| Crystal | Symmetry | Theory | Result |
|---|---|---|---|
| Ca2AgSn | Fm-3m | rev-vdW-DF2 | average DOS within approximately ±0.2 eV of the Fermi level 0.435 states/eV per atom; Fermi-surface average of vF 5.688 10⁵ m/s |
| La3Tl3Se2STe3 | Cm | MS0 | hole effective mass (harmonic mean over directions) 0.336 m_0; formation energy referenced to the R3m phases of LaTlSeTe and LaTlSTe -0.101 meV per atom |
| BeAg2SnS4 | I-42m | r²SCAN | electron effective mass 0.19 m_0 |
| CdIn2SiO6 | R-3 | PBEsol | bulk elastic modulus 158 GPa |
| LaNi2Ag3 | P6/mmm | HSE06 | ΔHf -0.07 eV atom⁻¹ |
| ScInAl2N4 | P2/m | HSE06 | calculated direct gap Eg,dir 3.175 eV |
| RbC2O2 | C2/m | DD-PBE0 | calculated Eg 6.08 eV |
| HfMoSi2C4 | P3m1 | HSE06 | calculated Eg 0.00 eV |